First-principles data

compound & case & functional & remark & quadrupole coupling C_Q of ⁶⁷Zn [MHz] & field-gradient asymmetry η \\
\hline
amorphous InZnO_x (In/Zn = 1/2) & Zn atom (bonded to 4 O; 3.30 Å from the defect) at interstitial H (charge +1; as a hydroxyl; nearest metals Zn at 2.4 Å, Zn at 2.5 Å, Zn at 2.6 Å, In at 2.7 Å and Zn at 3.0 Å) & r²SCAN & such values missed their lab check; a learned potential made the glass; the sign means little, as η is near 1 & -17.3 & 0.96 \\